First-principles data

| formula | space group | system | method | remark | formation enthalpy [eV] |
|---|---|---|---|---|---|
| Sn2Ge5Si | Pm | neutral Ge vacancy (site 5 of 5), 32-atom cell, from the pure elements | DFT (LDA) | doubtful: it includes the strain energy of another functional's geometry | 2.11 |
| Mg₃Sc₄Hf | No. 123 | neutral scandium-on-magnesium antisite (site 1 of 2), supercell size: 32 atoms, reference: pure elements | DFT-PBEsol | - | 0.31 |
| NbWCN | No. 8 | neutral tungsten vacancy (site 2 of 2), supercell size: 24 atoms, reference: pure elements | DFT (r2SCAN) | - | 4.16 |
| ZrNb₄CrC₆ | No. 10 | neutral carbon interstitial, supercell size: 24 atoms, reference: pure elements | hybrid DFT (HSE06) | not the ground state; doubtful: it includes the strain energy of another functional's geometry | 3.55 |
| Cs₃OsO₄ | No. 139 | neutral cesium vacancy (4-fold site), supercell size: 32 atoms, reference: pure elements | WC | doubtful: it includes the strain energy of another functional's geometry | 1.76 |
| Sc₅Si₃ | No. 193 | neutral scandium vacancy (8-fold site), supercell size: 32 atoms, chemical potential limit: Si-rich | MS2 | doubtful: it includes the strain energy of another functional's geometry | 1.41 |
| ZrTa2C3 | I4/mmm | neutral Zr vacancy, 30-atom cell, from the pure elements | DFT (r2SCAN) | - | 5.91 |
| Ta4WC2N3 | P3m1 | neutral W vacancy, 40-atom cell, from the pure elements | optB86b-vdW | doubtful: it includes the strain energy of another functional's geometry | 5.16 |